DFT results

Formula, Space group, Functional, Result
TiPd12Cu3, P4/mmm, r2SCAN, average atomic basin volume of titanium from Bader analysis 9.3 Å3; average atomic basin volume of palladium from Bader analysis 15.5 Å3; average atomic basin volume of copper from Bader analysis 11.3 Å3
MgHf2Co3, P4/mmm, r2SCAN, average atomic basin volume of magnesium from Bader analysis 5.7 Å3; average atomic basin volume of hafnium from Bader analysis 14.0 Å3; average atomic basin volume of cobalt from Bader analysis 19.6 Å3